DFT results

CuInSnGeO6 (R3) was studied in SCAN (remark: doubtful: it includes the strain energy of another functional's geometry), where its excess enthalpy over a mechanical mixture of R3 CuInSn2O6 and R3 CuInGe2O6 equals 35.07 meV per atom.